First-principles data

## NiFe (P2/m)
PBE results
density of states N(E) averaged over approximately E$_{F}$ ± 0.2 eV: 0.815 states/eV per atom
near-E$_{F}$ spin polarization: -60.01 %
largest single-site spin moment (m$_{max}$): 2.651 μ_B
measured: Fe0.5Ni0.5 (alloy, Fm-3m): ordered moment = 2.6 μB (for Fe, neutron diffraction and magnetometry)

## A15 Zr$_{3}$Sn
PBEsol results
density of states N(E) averaged over approximately E$_{F}$ ± 0.4 eV: 1.260 states/eV per atom

## RuCuAl$_{4}$ (I422)
LDA results
density of states N(E) averaged over approximately E$_{F}$ ± 0.2 eV: 0.514 states/eV per atom

## SiGe5C6 (P31m), (10-10) surface, 14.3 Å film
r²SCAN results
electron affinity: 4.23 eV

## In2Ga2As3Sb (Cm), (010) surface, 4.2 Å film
PBEsol results
IP: 5.07 eV

## W3ZrS8 (P-6m2), Cl substituting for S (site 1 of 4), 1 in 24
PBE+D3(BJ) results
unit cell dimension a: 3.240 Å
c-axis lattice parameter: 24.12 Å
average distance from the dopant site to its 3 nearest neighbors: 2.520 Å
atomic volume change ΔΩ/Ω$_{0}$: -0.172 %

## ordered W$_{0.75}$Mo$_{0.25}$O$_{3}$ (Cm)
PBEsol results
remark: doubtful
mean electronic dielectric constant ε$_{∞}$: 6.200
direction-averaged n(0): 2.490

## Sc$_{2}$Zn$_{2}$InGaO$_{8}$ (Cm), v$_\text{Sc}$ (q = 0) defect (site 1 of 2), 28 atoms/cell
r²SCAN results
net μ$_{spin}$ per cell: 3 μ_B
largest single-site spin moment (m$_{max}$): 0.640 μ_B

## SnPt$_{2}$S$_{2}$Se$_{4}$ (C2), 2D sheet, layer count 2
LDA results
IP: 5.94 eV

## ordered InSe$_{0.5}$S$_{0.5}$ (R3m)
SevenNet-0+D3(BJ) (machine-learned potential) results
ΔH$_{f}$: -0.55 eV atom⁻¹

## InGaPAs (R3m), (11$\bar{2}$0)-oriented surface, 8.3 Å thick film
HSE06@PBE results
IP: 5.48 eV

## RuNiAl$_{3}$ (I4mm), Al$_\text{Ni}$ (q = 0) defect, vs. pure elements, 25 atoms/cell
PBEsol results
ΔE$_{f}$: 1.55 eV

## CaIn$_{2}$Si$_{2}$ (P4mm)
r²SCAN results
ΔH$_{f}$: 0.01 eV atom⁻¹

## CdSnTe$_{3}$ (R3m)
PBE+D3(BJ) results
density of states N(E) averaged over approximately E$_{F}$ ± 0.2 eV: 0.555 states/eV per atom

## BiSb$_{3}$Se$_{3}$Te$_{3}$, Se$_\text{Te}$ (q = 0) defect (site 3 of 3) in a sheet, 20 atoms/cell
PBE results
calculated widest DOS gap near the Fermi level E$_{F}$: 0.522 eV
calculated ε(lowest unoccupied) − ε(highest occupied): 0.522 eV

## FeTeS (P2$_{1}$/c), (0 1 0)-oriented surface, 8.9 Å thick film
BLYP results
remark: doubtful: it includes the strain energy of another functional's geometry
surface energy γ: 0.11 J/m2

## GeBiSbSe$_{4}$ (R3m), 2D sheet, layer count 2
rev-vdW-DF2 results
remark: doubtful
E$_{vac}$ − E$_{F}$: 5.89 eV

## SnSSe (C2/m)
PBE+D3(BJ) results
remark: doubtful
direction-averaged hole mass m$_{h}$ (harmonic mean): 0.879 m0

## Cu$_{3}$Sn, thin film exposing the (0001) face, with a thickness of about 8 Å
HSEsol results
remark: doubtful: this k-mesh is coarse for a metal
E$_{vac}$ − E$_{F}$: 4.73 eV

## rock salt barium monoselenide, (0 0 1)-oriented surface, 6.6 Å thick film
PBEsol results
surface energy γ: 0.32 J/m2

## Cu$_{2}$As (P4/nmm), (0 0 1)-oriented surface, 11.9 Å thick film
PBE results
average nearest-neighbor distance: 2.544 Å
separation of the film's two opposite outermost atomic planes: 9.648 Å
minimum atomic pair distance r$_{min}$: 2.467 Å

## PbSnSSe (P3m1), P$_\text{Se}$ defect, 1/9 substitution
rev-vdW-DF2 results
unit cell dimension a: 4.088 Å
c-axis lattice parameter: 7.573 Å
average distance from the dopant site to its 3 nearest neighbors: 2.729 Å
atomic volume change ΔΩ/Ω$_{0}$: -2.063 %

## CuPt-ordered InAlP2 (R3m), (11-20) surface, 6.1 Å film
PET-OMAD-S (machine-learned potential) results
surface energy γ: 0.85 J/m2

## MgPb (C2/m)
PBEsol results
minimum atomic pair distance r$_{min}$: 3.107 Å